Calculated properties

r2SCAN+rVV10 predicts that Ti-doped antipolar orthorhombic Pbca Hf0.5Zr0.5O2 with 6.25% of the cation sites occupied by Ti (polar-phase (111) in-plane lattice, ε∥ = +3%, this phase in its lowest-energy epitaxial orientation, single quasirandom Hf15Zr15Ti2O64 supercell) has an effective coordination number of Ti of 5.7, a mean bond length of Ti of 2.039 Å, an effective coordination number of Hf of 6.8, a mean bond length of Hf of 2.153 Å, an effective coordination number of Zr of 6.7 and a mean bond length of Zr of 2.166 Å.